{"compound": "LiRhCo2C", "space_group": "No. 123", "method": "PBEsol+SOC", "net magnetization [μB per atom]": 0.4}